Computed values

Compound & Symmetry & Case & Theory & Bader charge of Zn (one atom 3.1 Å from the defect's centre) [e] & Bader charge of Zn (one atom 3.2 Å from the defect's centre) [e] & Bader charge of Zn (one atom 3.4 Å from the defect's centre) [e] & Bader charge of O (one atom 3.4 Å from the defect's centre) [e] & Bader charge of Zn (mean over 2 atoms 3.5 Å from the defect's centre) [e] & Bader charge of Zn (one atom 3.7 Å from the defect's centre) [e] \\
\hline
wurtzite ZnO & P63mc & Ag on Zn's site next to S on O's site, charge +3 & DFT-r2SCAN & 1.21 & 1.28 & 1.28 & -1.23 & 1.27 & 1.28 \\